| Compound | Functional | Result |
|---|---|---|
| substitutional P on Si site 1 (2 Ge and 2 Si neighbors) in layer 4 of the a-Ti0.62(Si,Ge)0.38/Si0.5Ge0.5 interface (sample 2) | r2SCAN meta-GGA | V_doped − V_undoped 0.329 Å³; residual energy (dopant removed) 0.00051 eV; absolute residual ΔV after dopant removal 0.065 Å³ |
| oxygen diffusion via Si⁰–Si¹⁺–O in Si(001)/SiO2 interface model A (entry 16: d(Si–Si) = 2.34 Å, ∠Si–O–Si = 139°) | r²SCAN (VASP, on a learned potential's structure, repeats: 2x2x1) | ΔE_f referenced to the same atom in the Si crystal -0.38 eV |
| Si⁰–Si³⁺–O diffusion step of silicon at the interface between (110)-oriented silicon and SiO2 (structural model G, entry 7, 2.42 Å Si–Si separation, 128° Si–O–Si angle) under a strain of -2.8% | r²SCAN (VASP, relaxed, force limit: 0.07, test path: True) | migration energy 1.40 eV |
| Σ7(123) grain boundary in Ir with substitutional S at the tight site | r2SCAN meta-GGA | segregation energy per point defect -0.19 eV; boundary energy γ 1.41 J/m2; excess volume 0.914 Å |
| Si⁰ → Si³⁺ → O diffusion pathway of C at the model G Si(110)/SiO2 interface (entry 17, Si–Si = 2.33 Å, Si–O–Si = 136°) | HSE06 (VASP, on relaxed structures, hybrid on mesh: True) | ΔE_f referenced to the same atom in the Si crystal 0.65 eV |
| oxygen adsorbed on Mo(110) after dosing 300 L O2 at 600 K | the mean of r²SCAN and BEEF-vdW | E_ad of the most recently adsorbed O atoms -3.22 eV; mean adsorption energy of oxygen -3.78 eV |
| B diffusion step along the Si²⁺–O–Si⁴⁺ path across bridge #21 (150° angle at O) at the model B Si(001)–SiO2 interface | r²SCAN (VASP, on a learned potential's structure, mesh: 2) | migration energy 0.31 eV |
| H2(H3C)Si–OH | CCSD(T) at the basis limit | Si–O bond dissociation energy 5.485 eV; reaction energy ΔE with a single F atom -1.227 eV; ΔE for the reaction with a CF radical -2.253 eV |
| (10-15) GB in Ru (model 2) | LDA (CP2K, unrelaxed, basis: double-ζ polarised, grid ry: 600, mesh ang: 28, reach ang: 12, transmission mesh ang: 130) | RA 0.652 fΩ m² |
| B substituting for Ge in plane 3 (site 3, 2 Ge and 2 Si neighbors) at the a-Ti0.50(Si,Ge)0.50/Si0.5Ge0.5 interface, sample 1 | a tunnelling model on HSE06 with spin–orbit coupling | log10 of the specific contact resistivity in Ω·cm² -9.21 |
| O adsorbed on monolayer Rh on Ir(111) after exposure to 300 L of O2 at 210 K | r²SCAN (VASP) | E_ad of the most recently adsorbed O atoms -1.69 eV; mean adsorption energy of oxygen -1.88 eV |
| oxygen on a monolayer of Pt on Ir(111), after 3 L of O2 at 350 K | kinetic Monte Carlo on the mean of r²SCAN and BEEF-vdW | oxygen surface coverage 0.00 ML |
| a (10-14) grain boundary in Ru, second form, with O in hole 2 | LDA (VASP, on a learned potential's structure) | segregation energy per point defect -2.49 eV |
| a-Ti0.50Si0.50/Si interface model 1 with Ga_Si in plane 5 (site 2, 4 Si in the first shell) | r²SCAN (VASP, relaxed, cells: 2) | segregation energy relative to the bulk -0.68 eV; shift in the Schottky barrier for electrons 0.809 eV; V_doped − V_undoped 0.958 Å³ |
| a Σ9(221) grain boundary in Ir with F for its roomy atom | LDA (CP2K, on a learned potential's structure, grid ry: 600, mesh ang: 28, transmission mesh ang: 130) | RA 0.841 fΩ m² |
| O* on the Rh monolayer of Rh/Ir/Ag(111) with +2% applied strain | RPA (VASP, free layers: 2, layers: 4) | E_ad of O at 1/4 ML coverage -2.15 eV; ΔE_ads(O, 1/4 → 1/2 ML) -1.80 eV |
| O/Zr(1 ML)/Hf/Zr(0001) system subjected to -1.3% strain | HSE06 (VASP) | E_ad of O at 1/4 ML coverage -6.10 eV; Φ(1/4 ML) − Φ(clean) -0.25 eV |
| Ga for Ge in plane 4 (site 3, with 1 Ge and 3 Si as neighbours) at a contact of amorphous Ti0.50(Si,Ge)0.50 on Si0.5Ge0.5, sample 4 | r²SCAN (our DFT code, on VASP's structure) | segregation energy relative to the bulk -0.31 eV; shift in the Schottky barrier for electrons 0.527 eV |
| O–Si(IV)–O hopping pathway for germanium at the interface between Si(110) and SiO2 (structure B, around site no. 9, Si–O–Si bridges of 130° and 122°) | HSE06 hybrid DFT | reaction energy of the hop -2.65 eV |
| a Σ27(115) grain boundary in Rh with S for its roomy atom | PET-MAD (a learned potential) | segregation energy per point defect -0.64 eV; boundary energy γ 0.71 J/m2; excess volume 1.19 Å |
| substitutional C on Si site 1 (2 Ge and 2 Si neighbors) in layer 4 of the a-Ti0.62(Si,Ge)0.38/Si0.5Ge0.5 interface (sample 1) | r²SCAN (VASP, relaxed, cutoff ev: 500) | segregation energy relative to the bulk 0.03 eV; shift in the Schottky barrier for electrons -0.026 eV; V_doped − V_undoped -15.3 Å³ |
| a-Mo0.33Si0.67/Si interface model 2 with Sb_Si in plane 5 (site 1, 4 Si in the first shell) | r2SCAN meta-GGA | V_doped − V_undoped 7.04 Å³; residual energy (dopant removed) 0.017 eV; absolute residual ΔV after dopant removal 0.14 Å³ |
| Σ27(115) grain boundary in Cu with a vacancy at the tight site in a 2-fold supercell | r²SCAN (CP2K, on a learned potential's structure, f shell: True, mesh ang: 36, transmission mesh ang: 190) | RA 0.126 fΩ m² |
| a-Ti0.33Si0.67/Si interface model 2 with S_Si in plane 2 (site 1, 4 Si in the first shell) | r2SCAN meta-GGA | V_doped − V_undoped 0.0304 Å³; residual energy (dopant removed) 0.00039 eV; absolute residual ΔV after dopant removal 0.68 Å³ |